{"compound": "monoclinic C8H6O2", "space_group": "P21/c", "method": "HSE06+D3", "mean distance between the oxygen site and the 2 closest atoms [Å]": 1.361}